Simulation summary

Formula, Space group, Case, Theory, Result, measured
CuAu-ordered CuInS2, "P-4m2, no. 115", +1.6% biaxial strain in the (001) plane, GW (G₀W₀@HSE06), onset of the high-absorption region (α ≥ 10/μm) 2.293 eV; 589 nm reflectivity 23.61 %; refractive index n (λ = 589 nm) 2.828; Im(ñ) at 589 nm 0.394; refractive index n (λ = 193 nm) 2.561; Im(ñ) at 193 nm 1.545, "unstrained CuInS2 (chalcopyrite, I-42d): refractive index 2.6"
Mg3SnZn3O7, "R3m, no. 160", -, PBEsol, formation energy from the elements -1.89 eV atom⁻¹, -